{"compound": "2H-SnS2", "system": "+1% biaxial strain in the (0001) plane, other dimensions held", "method": "DFT-LDA", "wavenumber of the lowest-lying optical phonon at the Brillouin zone centre (negative if imaginary) [cm⁻¹]": 200.1}
{"compound": "cuprite-type Ag2O", "system": "+1.6% biaxial strain in the (001) plane", "method": "DFT (PBEsol)", "wavenumber of the lowest-lying optical phonon at the Brillouin zone centre (negative if imaginary) [cm⁻¹]": 41.11}